Si dangling bond with one back bond each to Ge, O and Si near the SiO$_{2}$/Si$_{0.5}$Ge$_{0.5}$(001) interface (Si$_{0.5}$Ge$_{0.5}$ strained to Si), 0.7 Å into the Si0.5Ge0.5 from interface 2, total charge +1, reaction: among the atoms of Si-H + H in a bond of the channel, a step that breaks Si-H and Si-H and forms Si-Si and H-H / HISS (remark: one path at one site in one model; the H2 is bound to the site; the same calculation in HSE06 missed its lab check) / energy of the initial state relative to the neutral dangling bond alone, H2 in the gas and a hole at the valence edge of Si0.5Ge0.5 -0.17 eV / energy of the final state relative to the neutral dangling bond alone, H2 in the gas and a hole at the valence edge of Si0.5Ge0.5 0.30 eV
Si dangling bond with mixed Ge/O/Si backbonding near the interface of a HfO$_{2}$/SiO$_{2}$ stack on Si$_{0.5}$Ge$_{0.5}$(001) pseudomorphic to Si, 0.4 Å into the Si0.5Ge0.5 from interface 4, the lower (001) face of Si0.5Ge0.5 against SiO2, total charge +1, reaction: Si-H + H in a bond of the channel → bare Si + H2 / HSE06 (remark: one path at one site in one model; this method missed its lab check) / energy of the initial state relative to the neutral dangling bond alone, H2 in the gas and a hole at the valence edge of Si0.5Ge0.5 -0.26 eV / energy of the transition state relative to the neutral dangling bond alone, H2 in the gas and a hole at the valence edge of Si0.5Ge0.5 0.96 eV / energy of the final state relative to the neutral dangling bond alone, H2 in the gas and a hole at the valence edge of Si0.5Ge0.5 0.07 eV